Simulation summary

Q: What does r²SCAN+U give for Cs2MnNpO6 (I4/mmm)?
A: The formation enthalpy is -2.24 eV/atom.

Q: What does r²SCAN+rVV10 give for C34H22N6O14Zn4 (P-1)?
A: The minimum O–H interatomic distance is 0.98 Å, the minimum C–H interatomic distance is 1.08 Å, the minimum C–O interatomic distance is 1.24 Å, the minimum C–N interatomic distance is 1.31 Å, the smallest carbon–carbon separation d_min is 1.38 Å and the minimum Zn–O interatomic distance is 1.97 Å.

Q: What does r2SCAN give for SrCuGaF6 (C2)?
A: The second-order elastic constant C44 is 30.3 GPa, the second-order elastic constant C55 is 28.7 GPa, the second-order elastic constant C66 is 10.1 GPa, the second-order elastic constant C15 is -4.6 GPa, the second-order elastic constant C25 is 11.9 GPa and the second-order elastic constant C35 is -4.3 GPa.

Q: What does r²SCAN+U give for V6O7F5 (P1)?
A: The elastic shear modulus is 80.2 GPa, the Young's modulus E is 209 GPa, the Poisson ratio (ν) is 0.30, the ρ_calc is 4.40 g/cm3, the bulk modulus B is 176 GPa and the universal anisotropy index (5G_V/G_R + K_V/K_R − 6) is 1.2.